Calculated properties

Calculations on Ag3Cu4 (R3, no. 146) with PET-OMAD-S (machine-learned potential) yield an elastic constant C44 of 28.28 GPa and a Poisson's ratio (Hill average) of 0.386. With DD-RSH-CAM, we obtain for Sr2PbO4-type cadmium stannate a computed widest gap near the Fermi level of 3.102 eV and a computed gap between filled and empty levels of 3.102 eV. With PBEsol, we obtain for the point defect Na(Pb) (site 4 of 4) in Pb4Sn3Se2Te5 (Cm, no. 8) (substituted fraction x = 1/12) a computed widest gap near the Fermi level of 0.265 eV and a computed gap between filled and empty levels of 0.000 eV. Calculations on CaHSBr (11-20) (P63mc, no. 186) (slab thickness = 10.8 Å) with r²SCAN+SOC yield an ionization potential of 6.38 eV. Calculations on the (11-20) surface of CsAcSSe (R3m) (4.5 Å film) with PBEsol yield a surface energy of 0.47 J/m². Calculations on PdNiSn2 (10-10) (P-3m1, no. 164) (slab thickness = 6.9 Å) with r2SCAN yield a computed band gap of 0.00 eV. With HSE06, we obtain for the point defect Si(Ge) in Ti4Co7Ge6 (Im-3m, no. 229) (substituted fraction x = 1/12) a density of states within about 0.4 eV of the Fermi level of 0.576 states/eV per atom. With PBEsol+DMFT, we obtain for Fe3Mo3Co (I4mm, no. 107) a largest lasting moment of a d shell in the paramagnet of 1.661 μB and a largest instantaneous moment of a d shell of 2.235 μB.